First-principles data

We ran r2SCAN+rVV10 on Fr2PdBr2Cl2 [I4/mmm] and found that its magnetic moment per atom is 0.00 μ_B/atom.

When hexagonal Sc₂Tl [P6₃/mmc, hexagonal] is calculated with PBE, the magnetic moment per atom is 0.26 μ_B/atom.